crystal; method; remark; adsorbate Ta–N bond length [Å]
adsorbed Ta(CH3O)4(NH2) on ε-TaN(10-11) (N termination); rev-vdW-DF2; "a bond is so stretched that an adsorbate may be little more than its pieces; some starts fell apart, so it may be short-lived"; 2.23